Simulation summary

According to rev-vdW-DF2, the CCHCHCHCC + O → CCCHCHCC + OH reaction with all species adsorbed on Mo(321) (remark: this method missed its lab check) has an activation barrier from the separately adsorbed reactants of 1.63 eV.
At the RPBE//rev-vdW-DF2 level, the reaction cyclo[C(C(C)(CH2))CHCHCCHCH]* + O* → cyclo[C(C(C)(CH))CHCHCCHCH]* + OH* on Ru(10-11) shows an activation barrier from the separately adsorbed reactants of 1.78 eV.
According to r2SCAN+rVV10//rev-vdW-DF2, the Langmuir–Hinshelwood reaction of Ir(acac)2 with atomic oxygen to give Ir(CH3C(O)CC(CH3)O)(acac)* and OH* on the Ir(111) facet (acac: acetylacetonate) (remark: the same calculation in rev-vdW-DF2 missed its lab check; the barrier may be too low, as DFT didn't follow the whole path) has an activation barrier from the separately adsorbed reactants of 1.50 eV.